Compound; Case; Functional; Remark; Lowest-formation-energy charge state with the Fermi level at the valence band edge of amorphous In3GaZn2O8 [e]; Stable charge state at the CBM of amorphous In3GaZn2O8 [e]
an O vacancy near the interface of amorphous HfO2 on amorphous In3GaZn2O8; 6.4 Å into the amorphous In3GaZn2O8 from interface 1; TASK; "one site in one model; shallow levels aren't counted; a lower structure may be missing"; 2; 0.00
near-interfacial V_O defect with one S atom added, a-Al2O3 on a-In3GaZn2O8; depth in a-In3GaZn2O8 = 0.4 Å, relative to interface 1; TASK; "one site in one model; shallow levels aren't counted; the passivant doesn't stay bonded at the defect; includes a wider rearrangement of the stack"; 4; 0.00